First-principles data

Calculations on an excess carbon atom in a-Ta₄N (in one cell, at the most stable site, with nearby atoms Ta 2.14, Ta 2.16, Ta 2.21, Ta 2.24, Ta 2.27, Ta 2.30 Å away, without zero-point energy) with RPBE on rescaled r2SCAN geometries (remark: not checked against measurements; the glass itself settled at a site, which makes this unsure; a learned potential made the glass) yield a solution energy per atom at the lowest-energy site, referenced to diamond of -1.59 eV.

Calculations on the saddle point for the gas-phase WCl₆ + CH₃CH₂OH → W(CH₃CH₂O)Cl₅ + HCl protonolysis reaction (singlet path) with ωB97X-V yield a breaking W–Cl bond length of 3.04 angstrom, a Mayer bond index of the breaking W···Cl bond of 0.43, a breaking H–O bond length of 1.19 angstrom, a Mayer bond index of the breaking H···O bond of 0.41, a r(W–O) for the bond being formed of 2.03 angstrom and a Mayer bond order of the developing tungsten–oxygen bond of 0.74.

With RPBE//rev-vdW-DF2, we obtain for CH₂NCH/Ni₂Al₃(101̄1) (Al-terminated) (remark: the same calculation in rev-vdW-DF2 missed its lab check) a formation energy referenced to gas-phase CH₄, NH₃ and H₂ of 2.67 eV.

With HSE, we obtain for a defect pair of a substitutional Pt impurity and a Na interstitial in Si-I (charge 0, spin 1/2, about C1 symmetry, nucleus: Si with 1 Pt at 2.32 Å and 3 Si at 2.33 to 2.38 Å, 2.32 Å from the atom with the most spin) (remark: the ground state is unsure; the isotropic part lacks core polarization) a ²⁹Si A-tensor principal component of least magnitude of -43.1 MHz, an intermediate-magnitude principal value of the ²⁹Si hyperfine tensor of -45.2 MHz and a largest-magnitude principal value of the ²⁹Si hyperfine tensor of -79.8 MHz.